With BEEF-vdW, we obtain for Sc2GeSe in R-3m (remark: doubtful: it includes the strain energy of another functional's geometry) a formation energy from the elements of -1.20 eV atom⁻¹.